Relaxed structures from a DFT study of Ga on Si's site near the interface of SiO2 on the polar faces of Al0.25Ga0.75N

They can include metastable forms and reference structures, such as a clean host or a free molecule. Learned potentials proposed many of the starting structures, and made any amorphous part.

A periodic cell (Al40Ga119H12N150O146Si65, charge -1), relaxed in HSE06:
532
Lattice="11.0371 11.4701 0 -11.9201 11.4701 0 0.8757 -0.6175 24.9292" pbc="T T T"
N 1.857 20.305 0.449
N -2.987 7.177 0.491
N 2.3 8.835 0.453
N -3.429 18.646 0.494
N -6.86 11.058 0.594
N 4.62 11.057 0.598
N -2.079 4.154 0.689
N 3.292 5.711 0.724
N 0.159 6.441 0.709
N -6.059 7.927 0.691
N 5.42 7.926 0.696
N -2.522 15.624 0.688
N -5.684 16.358 0.75
N 5.796 16.358 0.748
N 2.851 17.182 0.721
N -0.284 17.911 0.708
N -0.726 9.558 0.846
N -1.168 21.028 0.849
N -1.111 1.131 0.939
N 1.031 3.388 0.857
N -3.702 10.318 0.851
N 7.779 10.314 0.855
N -10.043 11.879 0.875
N 1.436 11.88 0.875
N -1.553 12.602 0.934
N -4.702 13.37 0.874
N 6.779 13.369 0.877
N 0.588 14.859 0.853
N -7.791 14.159 0.96
N 3.688 14.159 0.959
Ga -1.187 7.707 1.236
Ga -7.389 9.294 1.219
Ga 4.091 9.293 1.224
Ga -1.63 19.177 1.238
Ga -0.327 4.695 1.344
Ga -3.453 5.405 1.253
Ga 1.919 7.028 1.272
Ga -4.263 8.508 1.309
Ga 7.216 8.505 1.315
Al -10.429 10.058 1.284
Al 1.049 10.059 1.283
Ga -8.18 12.312 1.32
Ga 3.299 12.312 1.321
Ga -0.77 16.164 1.341
Ga -3.896 16.873 1.255
Ga 1.476 18.498 1.268
Ga -2.471 2.39 1.413
Ga 2.784 3.969 1.432
Al 5.016 6.167 1.382
Al 9.483 10.85 1.44
Al -1.996 10.851 1.433
Ga 6.348 11.549 1.359
Ga -5.133 11.551 1.356
Ga -2.914 13.86 1.41
Ga 2.342 15.439 1.427
Al 4.574 17.638 1.377
Al 0.589 1.65 1.465
Al 0.146 13.12 1.462
Ga -6.017 14.636 1.506
Ga 5.463 14.635 1.504
N -3.449 5.444 3.238
N -1.21 7.713 3.21
N -7.379 9.221 3.217
N 4.102 9.22 3.221
N 1.098 9.976 3.197
N -3.892 16.915 3.242
N -1.653 19.184 3.213
N 0.655 21.446 3.2
N 0.622 1.639 3.325
N -0.314 4.686 3.286
N 5 6.213 3.281
N 1.967 7.007 3.254
N -4.326 8.477 3.253
N 7.153 8.477 3.26
N -2.041 10.788 3.303
N 9.439 10.788 3.31
N -5.154 11.554 3.301
N 6.328 11.552 3.305
N -8.199 12.32 3.288
N 3.281 12.318 3.289
N 0.179 13.109 3.321
N -2.954 13.871 3.348
N -0.758 16.156 3.283
N 4.558 17.682 3.275
N 1.524 18.476 3.252
N 2.802 3.994 3.363
N 8.527 13.871 3.352
N -6.017 14.672 3.415
N 5.462 14.67 3.412
N 2.359 15.463 3.357
Ga 1.025 3.433 3.948
Ga -2.092 4.206 3.924
Al 3.256 5.745 3.914
Ga 0.16 6.477 3.877
Ga -2.971 7.217 3.892
Al -6.061 7.981 3.862
Al 5.417 7.981 3.87
Al 2.378 8.752 3.881
Ga -0.704 9.495 3.855
Ga -3.825 10.268 3.91
Ga 7.655 10.267 3.917
Ga -6.911 11.014 3.918
Ga 4.568 11.012 3.919
Ga -9.975 11.791 3.877
Ga 1.502 11.791 3.874
Ga -1.604 12.587 3.922
Ga 9.877 12.587 3.928
Ga -7.804 14.121 3.95
Ga 3.674 14.121 3.944
Ga 0.581 14.902 3.944
Ga -2.535 15.674 3.926
Al -5.606 16.44 3.925
Al 5.873 16.44 3.918
Al 2.814 17.213 3.907
Ga -0.284 17.944 3.876
Ga -3.413 18.685 3.897
Al 1.936 20.221 3.879
Ga -1.144 20.963 3.861
Ga -4.717 13.338 3.97
Ga 6.762 13.338 3.969
N 3.226 5.75 5.814
N 0.181 6.445 5.847
N -2.964 7.237 5.839
N -6.072 8.016 5.768
N 5.407 8.017 5.779
N 2.397 8.729 5.802
N -0.715 9.503 5.796
N -9.99 11.801 5.819
N 1.488 11.801 5.815
N -1.614 12.573 5.85
N -5.603 16.436 5.817
N 5.877 16.435 5.809
N 2.782 17.215 5.806
N -0.265 17.911 5.846
N -3.406 18.707 5.846
N 1.952 20.197 5.802
N -1.154 20.971 5.806
N 0.99 3.438 5.876
N -2.043 4.207 5.867
N -3.866 10.299 5.859
N 7.617 10.299 5.87
N -6.89 10.999 5.878
N 4.592 10.996 5.88
N 9.87 12.573 5.859
N -4.739 13.301 5.899
N 6.743 13.301 5.9
N -7.814 14.113 5.885
N 3.665 14.114 5.879
N 0.545 14.907 5.869
N -2.488 15.676 5.868
Al 1.921 6.977 6.425
Al -7.346 9.243 6.438
Al 4.13 9.242 6.45
Ga 1.043 10.017 6.442
Ga -2.058 10.772 6.44
Ga 9.424 10.771 6.444
Al 1.477 18.439 6.418
Ga 0.606 21.49 6.446
Ga 0.608 1.615 6.465
Ga 2.775 3.953 6.459
Al -0.302 4.69 6.451
Ga -3.407 5.456 6.51
Ga 5.005 6.239 6.507
Ga -1.184 7.738 6.455
Ga -4.312 8.5 6.489
Ga 7.166 8.497 6.498
Al -5.161 11.546 6.478
Al 6.318 11.547 6.478
Ga -8.229 12.304 6.475
Ga 3.251 12.303 6.465
Ga 0.159 13.084 6.46
Ga -2.947 13.856 6.457
Ga 8.534 13.86 6.452
Ga -6.03 14.649 6.492
Ga 5.447 14.65 6.484
Ga 2.327 15.418 6.455
Al -0.746 16.154 6.453
Ga -3.848 16.924 6.519
Ga 4.561 17.707 6.494
Ga -1.626 19.202 6.459
N -0.302 4.658 8.331
N 1.923 6.957 8.327
N -7.316 9.215 8.344
N -0.746 16.119 8.333
N 1.476 18.413 8.318
N 0.638 1.569 8.404
N 2.805 3.912 8.392
N -1.214 7.759 8.394
N -4.358 8.467 8.445
N 4.161 9.217 8.362
N 1.045 10.073 8.393
N -2.058 10.753 8.363
N 9.431 10.754 8.377
N -5.169 11.561 8.367
N 6.314 11.566 8.369
N -8.26 12.346 8.428
N 3.228 12.345 8.414
N 0.188 13.035 8.392
N -2.955 13.841 8.367
N 8.529 13.845 8.367
N -6.064 14.688 8.442
N 5.415 14.687 8.434
N 2.356 15.373 8.387
N -1.655 19.225 8.402
N 0.612 21.546 8.406
N -3.453 5.428 8.456
N 5.052 6.235 8.499
N 7.123 8.47 8.459
N -3.895 16.902 8.465
N 4.607 17.697 8.481
Ga 0.108 6.457 8.933
Ga 2.358 8.761 8.933
Al -7.809 14.139 8.943
Al 3.667 14.137 8.932
Ga -0.337 17.911 8.937
Ga 1.929 20.213 8.903
Ga 1.025 3.382 9.029
Ga -2.071 4.156 9.012
Ga 3.266 5.68 9.037
Ga -3.826 10.268 9.009
Ga 7.65 10.27 8.997
Ga -6.923 11.022 9.003
Ga 4.557 11.024 9.006
Al -9.981 11.822 9.023
Al 1.496 11.82 8.991
Ga -1.63 12.548 8.981
Ga 9.858 12.56 8.963
Ga -4.719 13.36 9.025
Ga 6.759 13.369 9.014
Ga 0.575 14.834 9.042
Ga -2.516 15.617 9.021
Ga 2.825 17.136 9.027
Ga -2.977 7.227 9.089
Al -6.071 7.99 9.129
Ga -0.728 9.533 9.078
Al -5.606 16.409 9.144
Al 5.872 16.41 9.131
Ga -3.419 18.694 9.108
Ga -1.154 20.99 9.07
Al 5.41 7.999 9.153
N -7.84 14.177 10.785
N 3.642 14.177 10.774
N 1.9 20.134 10.834
N -2.05 4.094 10.921
N 0.143 6.475 10.851
N 2.316 8.703 10.873
N -3.801 10.263 10.912
N 7.684 10.282 10.911
N 1.549 11.832 10.896
N -1.642 12.555 10.867
N 9.85 12.573 10.864
N -2.501 15.561 10.922
N -0.301 17.931 10.857
N 0.987 3.297 10.971
N 3.188 5.72 11.02
N -2.96 7.221 11.022
N -6.972 10.998 10.981
N 4.529 11.008 10.993
N -9.956 11.832 10.968
N -4.679 13.356 10.96
N 6.812 13.374 10.956
N 0.538 14.739 10.986
N 2.751 17.169 11.009
N -3.399 18.698 11.046
N -6.169 8.051 11.096
N 5.328 8.074 11.138
N -0.692 9.563 11.052
N -5.612 16.389 11.103
N 5.87 16.389 11.089
N -1.107 21.031 11.065
Al 1.857 6.957 11.178
Al 1.419 18.397 11.161
Ga -8.15 12.432 11.416
Ga 3.315 12.429 11.378
Al 0.539 1.528 11.533
Ga -0.286 4.664 11.511
Ga 9.424 10.818 11.53
Ga -5.137 11.557 11.513
Ga 6.341 11.579 11.509
Al 0.091 12.936 11.546
Al 8.575 13.828 11.537
Ga -0.738 16.102 11.531
Ga 0.721 21.493 11.549
Ga -4.296 8.511 11.646
Al -7.548 9.31 11.634
Ga 1.097 10.094 11.579
Al -2.897 13.809 11.572
Ga -6.091 14.531 11.593
Ga 5.378 14.543 11.584
Ga 2.741 3.88 11.652
Ga -3.32 5.399 11.664
Ga -1.168 7.738 11.712
Ga 7.207 8.532 11.681
Al 3.915 9.331 11.665
Ga -2.069 10.823 11.652
Ga 2.289 15.333 11.653
Ga -3.757 16.854 11.682
Ga -1.599 19.182 11.736
Ga 4.968 6.211 11.796
Ga 4.524 17.674 11.787
O -0.059 12.075 13.045
O -8.805 9.689 13.092
O 2.765 9.712 13.134
O -6.776 13.517 13.067
O 4.716 13.539 13.058
O 0.242 0.945 13.152
H 2.793 3.764 13.175
O -0.072 5.131 13.246
H -0.974 7.823 13.235
O -2.634 13.642 13.235
O 8.883 13.607 13.229
H 2.363 15.252 13.177
O -5.126 11.246 13.266
O 6.491 11.391 13.276
O -0.522 16.611 13.253
H -1.376 19.316 13.252
O -2.754 5.257 13.374
O -4.161 8.755 13.445
O 7.532 8.922 13.444
O -3.196 16.755 13.393
O 4.984 6.083 13.625
O -2.519 10.812 13.603
O 4.573 17.54 13.617
O 9.089 11.046 13.698
Si 9.867 12.554 13.931
Si -4.073 10.269 13.98
Si 7.507 10.416 14.02
Ga -1.551 12.466 14.06
Si -1.367 5.237 14.184
Si -1.81 16.676 14.208
O 3.295 7.701 14.723
Si -8.477 9.318 14.691
Si 3.052 9.286 14.717
Si -6.644 13.783 14.669
Si 4.814 13.797 14.659
O 2.973 19.244 14.704
O 5.993 14.924 14.838
O -5.509 14.954 14.819
Si 4.166 6.358 14.983
O 4.43 10.051 14.992
O -7.208 10.241 14.956
Si 3.788 17.869 14.983
O -1.274 4.002 15.222
O 3.036 5.212 15.237
O -1.34 6.546 15.174
O -8.132 14.173 15.19
O 3.343 14.249 15.159
O -1.71 15.437 15.229
O -1.786 17.992 15.203
O 2.625 16.769 15.263
O -0.827 1.456 15.464
O -4.596 10.392 15.526
O 6.967 10.513 15.551
O 5.199 12.518 15.56
O -6.173 12.551 15.593
O 1.201 3.209 15.673
O -1.054 12.917 15.721
Si 2.729 3.737 15.827
O -9.649 9.518 15.79
O 1.91 9.577 15.828
O 0.778 14.85 15.759
Si 2.319 15.291 15.848
O -3.655 5.582 15.938
Si -6.085 10.965 15.856
Si 5.426 10.958 15.874
O -4.136 17.073 15.935
Si -0.367 2.94 15.993
Si -0.769 14.451 16.085
Si 6.744 15.548 16.127
Si -4.751 15.558 16.117
O 5.083 6.553 16.346
Si -2.468 6.672 16.305
Si -2.931 18.134 16.313
O -6.333 6.57 16.353
O -2.793 8.263 16.532
O 8.666 8.262 16.537
O -0.536 9.676 16.66
O -1.011 21.158 16.689
O -3.728 14.503 16.776
O 7.757 14.468 16.773
Si 0.992 9.424 17.166
O -5.935 15.74 17.217
O 5.574 15.746 17.233
Si 0.521 20.87 17.164
O 2.977 3.811 17.401
Si -1.984 9.411 17.357
Si 9.466 9.396 17.384
O -6.531 10.612 17.365
O 5.002 10.633 17.39
O 2.666 15.314 17.407
O -0.79 3.036 17.567
O -2.871 10.744 17.634
O -1.245 14.674 17.646
Si -5.814 5.781 17.703
Si 5.622 5.769 17.692
O 8.59 10.733 17.682
O -1.936 6.196 17.761
O -2.434 17.664 17.781
O 1.102 7.968 17.925
O 0.628 19.42 17.927
Si -2.335 2.962 18.096
Si -2.792 14.482 18.108
O -10.011 10.543 18.221
O 1.459 10.563 18.244
O -4.483 6.3 18.522
O 6.936 6.308 18.529
O 4.406 5.652 18.741
Si 3.146 4.632 18.756
Si 2.761 16.124 18.771
O 4.019 17.152 18.771
Si -2.975 5.788 18.934
O -1.575 8.939 18.858
Si -6.502 11.049 18.914
Si 4.984 11.062 18.942
O -2.963 13.079 18.877
O 8.516 13.063 18.912
O -2.045 20.38 18.878
O 1.85 5.572 18.99
Si -3.411 11.542 18.961
Si 8.064 11.526 19.016
O 1.446 17.043 18.981
Si -3.477 17.266 18.953
O -2.808 4.176 19.075
O -7.403 12.387 19.123
O 4.078 12.398 19.129
O -3.336 15.656 19.109
O -4.984 11.459 19.2
Si 1.415 7.1 19.282
O 6.495 11.467 19.27
Si 0.963 18.553 19.281
Si -10.203 11.112 19.74
O 3.406 3.452 19.818
O -6.989 9.76 19.798
O 4.487 9.768 19.807
Si 1.272 11.125 19.762
O 2.986 14.937 19.835
O 2.118 1.195 19.937
O 2.647 7.846 20.011
O 1.686 12.675 19.965
O 2.182 19.322 20.008
Si -8.321 13.343 20.072
Si 3.166 13.355 20.085
Si 9.99 9.844 20.203
Si -1.495 9.866 20.19
O -0.253 10.887 20.198
O 11.227 10.869 20.165
O -2.514 6.501 20.301
O 0.145 6.932 20.298
O -2.785 10.813 20.27
O 8.703 10.794 20.315
O -2.994 17.989 20.312
O -0.313 18.352 20.284
Si -8.179 9.137 20.713
Si 3.301 9.139 20.722
O -9.295 10.302 20.8
O 2.179 10.297 20.811
Si -1.252 7.154 21.072
Si -1.702 18.602 21.069
O -1.413 8.744 21.331
O -1.814 20.196 21.343
O -7.587 13.367 21.508
O 3.908 13.374 21.516
O -6.129 11.225 22.104
O 5.354 11.224 22.112
O -7.83 8.677 22.241
O 3.654 8.68 22.248
O -1.354 6.487 22.581
Si -6.681 12.636 22.601
Si 4.806 12.636 22.609
O -1.803 17.939 22.579
O 5.364 4.212 23.228
O 1.58 7.308 23.249
O -5.329 8.638 23.175
O 6.155 8.636 23.179
O 4.923 15.679 23.228
O 1.135 18.778 23.247
O 0.002 4.285 23.293
O -0.438 15.751 23.295
O 2.323 16.174 23.347
O -1.267 1.923 23.386
O -2.693 4.106 23.389
O 2.765 4.702 23.351
O -4.071 6.261 23.401
O -5.493 13.419 23.382
O -1.71 13.391 23.385
O 5.994 13.418 23.39
O -3.137 15.573 23.39
O -4.514 17.729 23.406
O 1.548 0.873 23.518
Ga -5.459 10.376 23.535
Ga 6.022 10.373 23.543
O 1.109 12.341 23.516
O 4.24 18.087 23.549
O 4.68 6.618 23.555
O -2.75 8.335 23.574
O 8.738 8.332 23.571
Si 2.715 8.381 23.556
O -1.143 10.349 23.646
O 10.336 10.35 23.647
O -3.715 10.909 23.585
O 7.765 10.906 23.593
Si 2.27 19.851 23.551
Ga 1.202 5.571 23.685
Si -2.516 6.752 23.681
O -9.466 9.861 23.682
O 2.014 9.86 23.687
O -7.796 12.126 23.741
O 3.686 12.126 23.744
Ga -4.899 15.191 23.73
Ga 6.582 15.193 23.73
Ga 0.76 17.041 23.683
Si -2.958 18.218 23.683
Si -1.265 3.465 23.802
Si -5.323 7.236 23.845
Si -1.708 14.934 23.802
Si 3.771 16.551 23.849
Ga -0.198 0.593 23.89
Si 4.212 5.081 23.853
Si 6.156 7.234 23.85
Ga -0.638 12.063 23.885
Si -2.616 9.857 24.014
Si 8.865 9.853 24.018
Si -9.201 11.412 24.047
Si 2.279 11.411 24.047
H 1.935 2.749 24.763
H 0.096 9.039 24.757
H -3.865 12.722 24.78
H 7.617 12.719 24.783
H 1.491 14.221 24.759
H -0.347 20.509 24.76
H -6.819 13.577 24.877
H 4.66 13.577 24.877
